* bare zinc-blende ZnS(110), etch step *SH + *SH → *S + H2S(g) (H2S forming from SH and a neighbouring SH; once the site has reacted with 2 HBr), 1.22 nm² cell: r2SCAN+rVV10 (remark: not checked against measurements; the initial surface may have a lower form) energy barrier 1.17 eV, backward barrier from the adsorbed product state 1.12 eV